Al3Ru2 (space group #139) | r2SCAN+SOC | atomic volume 14 Å³/atom
TiZr2N (space group #71) | r2SCAN | atomic volume 17 Å³/atom
ordered Ta3Te0.5S1.5 (space group #38) | vdW-DF-cx (remark: doubtful: it includes the strain energy of another functional's geometry) | formation enthalpy -0.6 eV/atom
ordered Rb2S0.5Se0.5 (space group #166) | PET-OMAD-S (machine-learned potential) | formation enthalpy -1.0 eV/atom